First-principles data

Calculations on the reaction NH2* + toluidine → C7H8N* + NH3 (toluidine = p-toluidine) on amorphous Si3N4 with 4.3 NH2 and 4.3 NH per nm² (1.16 nm² cell) with r2SCAN+rVV10 (remark: its edge-sharing tetrahedra may be unusually reactive; one patch of a glass that a learned potential made; the slab has a lower form) yield a Si-N distance of the bond formed in the reaction, in the product geometry of 1.72 Å.